r²SCAN+rVV10 gives an N atom (in a molecule with no bond to the surface; bonded to 2 C and Si; accepting an H bond from O; one of 2 alike) of intact adsorbed SiH2(NMe2)2 on α-cristobalite SiO2(101) with 4.9 single silanols per nm² (coverage 0.61 per nm²) a d(N–C) of 1.46 Å, a d(N–Si) of 1.74 Å, a H···acceptor distance of the hydrogen bond accepted from O of 1.85 Å and a vertical distance above the highest heavy atom of the adsorbate-free surface of 1.9 Å.

DFT (r2SCAN) predicts that an As–N defect pair (As<sub>Si</sub>–N<sub>i</sub>) in 4H-SiC (#186) (4H, q = 0, C1 defect symmetry) has a length of the defect's N-C bond of 1.417 Å and a net integrated spin magnetization of 0 Bohr magnetons.